TaW<sub>2</sub> (P-3m1, #164) | r2SCAN | volume per atom 16 Å³ per atom
AgCuI<sub>2</sub> (P-4m2, #115) | r2SCAN | volume per atom 31 Å³ per atom
NaCaAs (Pnma) | r2SCAN | volume per atom 26 Å³ per atom
silicon diselenide (P2<sub>1</sub>/c, #14) | r²SCAN+rVV10, averaged at 300 K | average hole effective mass 1.55 m0